{"compound": "Zr2Pt2Se7Te", "space_group": "P3m1", "system": "+1% uniaxial strain along [1-100]", "method": "LDA", "computed band gap [eV]": 0.00}